According to vdW-DF2, TiSi3C4 (space group P3m1, no. 156) has a mean electron mass of 0.83 m_e.
At the r2SCAN meta-GGA level, a 2D sheet of SnBiSbTe4 (remark: doubtful) shows an ionization energy of 5.18 eV.
According to MACE-MPA-0+D3(BJ) (machine-learned potential), KLaHf2O6 (space group P4/mmm) has a volume of 13.8 Å³/atom.
At the DFT (PBEsol) level, In5GaSb6 (space group Pm, no. 6) (-1.2% uniaxial strain along [010]) (remark: doubtful) shows an energy relative to the unstrained cell of 0.567 meV/atom.
At the DFT (PBE) level, a 2D sheet of Bi2Te2S shows a lattice constant a of 4.280 Å, a mean distance to the nearest neighbour of 3.039 Å, a height between the outermost atoms of 7.089 Å, a shortest distance from Bi to its first shell of neighbours of 3.032 Å and a longest distance from Bi to its first shell of neighbours of 3.050 Å.
According to SevenNet-l3i5 (machine-learned potential), ScTaGa2As2 (space group F222, no. 22) (+1% biaxial strain in the (100) plane) has an energy relative to the unstrained cell of 1.698 meV/atom and a mean in-plane stress, positive in tension of 1.515 GPa.
At the optB88-vdW level, trigonal Se (space group P3_221, no. 154) (+1.6% biaxial strain in the (0001) plane) (remark: without LO-TO splitting) shows a top optical phonon of 199 cm-1. In the lab, unstrained Se (trigonal, P3121) shows a highest zone-centre phonon of 237 cm⁻¹ (A1 mode, Raman scattering).
At the DFT (PBE) level, Zn2SnGeN4 (space group Pc) shows a mean electron mass of 0.10 m_e.
At the DFT (PBE) level, TaTiRe2 (space group P2/m, no. 10) (-0.5% biaxial strain in the (001) plane) shows a lattice constant a of 2.769 Å, a lattice constant b of 4.357 Å, a lattice constant c of 5.273 Å, a density of 15.87 g/cm³, a mean distance to the nearest neighbour of 2.682 Å and a shortest distance from Ti to its first shell of neighbours of 2.674 Å.
According to DFT (PBEsol), BaHfZn2 (space group P4/mmm) (-2% uniaxial strain along [110]) has a density of states within about 0.2 eV of the Fermi level of 0.605 states/eV per atom, a mean Fermi velocity of 4.172 10⁵ m/s, an energy relative to the unstrained cell of 2.368 meV/atom and a uniaxial stress, positive in tension of -1.749 GPa.
According to DFT (PBE), GaPb3 (space group Fm-3m) has a density of 9.726 g/cm³, a mean distance to the nearest neighbour of 3.372 Å, a lattice constant a of 7.787 Å and a mean distance from the Ga site to its 8 nearest neighbours of 3.372 Å.
At the DFT (PBEsol) level, Y2Sc5N7 (space group Immm, no. 71) shows an energy of formation of -1.98 eV/atom.
At the r²SCAN+rVV10 level, ScZnInO4 (space group R3m) (+1% biaxial strain in the (0001) plane) shows a theoretical smallest direct gap of 2.271 eV.
At the DFT (PBE) level, PtNi3GeSi3 (space group Pm, no. 6) (+2% uniaxial strain along [100]) shows a density of states within about 0.2 eV of the Fermi level of 0.311 states/eV per atom.
At the PET-OMAD-S (machine-learned potential) level, Cs2SnGeI6 (space group P4/m) (-1% uniaxial strain along [100]) shows an energy relative to the unstrained cell of 0.231 meV/atom and a uniaxial stress, positive in tension of -0.172 GPa.
According to DFT (PBEsol), CsBe2BO3F2 (space group R32) has a mean electron mass of 0.50 m_e.
At the MACE-MPA-0 (machine-learned potential) level, W2IrPt (space group Pmm2, no. 25) (+3% uniaxial strain along [010]) shows a volume of 15.4 Å³/atom.
According to DFT (PBEsol), Al3PSb2 (space group P3m1) has an energy of formation of -0.20 eV/atom.
At the r2SCAN meta-GGA level, C54 TiSi2 (space group Fddd, no. 70) shows a density of states within about 0.2 eV of the Fermi level of 0.346 states/eV per atom and a melting point of 1780 K. Experiment gives TiSi2 (Fddd) a melting point of 1540 °C (approximate).
At the HSE06@PBE level, Mg3Zn3S5Se (space group P3m1, no. 156) (-1.5% uniaxial strain along [11-20]) shows a theoretical band gap of 2.82 eV.
According to PBE+D3(BJ), NbMoO4 (space group Cm) has a mean distance from the Mo site to its 6 nearest neighbours of 2.038 Å.
According to DFT (PBEsol), Zr2TiGeO8 (space group Cm, no. 8) (at 20 GPa) has a theoretical smallest direct gap of 3.633 eV.
At the PET-OMAD-S (machine-learned potential) level, Ag9InGaBi (space group P3m1, no. 156) shows a bulk modulus of 92 GPa.
According to PBE+D3(BJ), K5PH2 (space group P4/mmm, no. 123) has a density of 1.570 g/cm³, a mean distance to the nearest neighbour of 2.750 Å, a lattice constant a of 5.264 Å, a lattice constant c of 8.719 Å and a mean distance from the K site to its 2 nearest neighbours of 2.668 Å.
At the DFT (PBE) level, In5GaN6 (space group Pmm2, no. 25) (+3% biaxial strain in the (001) plane) shows a lattice constant a of 3.608 Å, a lattice constant b of 10.88 Å, a lattice constant c of 4.769 Å, a density of 6.459 g/cm³, a mean distance to the nearest neighbour of 2.127 Å and a shortest distance from N to its first shell of neighbours of 1.991 Å.
At the r2SCAN meta-GGA level, a 2D sheet of Sb2Te3 (+3% biaxial strain in its plane) shows a theoretical smallest direct gap of 0.937 eV.
At the DFT-LDA level, In2GaAlN4 (space group Pm, no. 6) shows a hole mass (harmonic mean over directions) of 0.287 m_e.
According to revPBE, a 2D sheet of Nb2SnMoS8 has a work function of 5.87 eV.
According to HSE06 hybrid DFT, SiGe (space group Pmma, no. 51) has a theoretical smallest direct gap of 1.182 eV.
At the PBE+SOC level, 4H-Ag (space group P6_3/mmc, no. 194) shows a density of states within about 0.2 eV of the Fermi level of 0.274 states/eV per atom.
According to DFT (PBEsol), Mo2CrN3 (space group P-6m2) has a density of states within about 0.2 eV of the Fermi level of 0.624 states/eV per atom.
According to DFT (PBE), TiSi (space group Cmmm, no. 65) (+2% uniaxial strain along [100], other dimensions held) (remark: without LO-TO splitting) has a top optical phonon of 340 cm-1.